DFT results

DFT-r2SCAN predicts that orthorhombic As2BGa (space group Pna21, No. 33) has a magnetization M of 0.00 μ_B/atom.

DFT-r2SCAN predicts that monoclinic barium lanthanum titanium nitride (BaLaTiN3) (space group C2/c, No. 15) has a magnetization M of 0.00 μ_B/atom.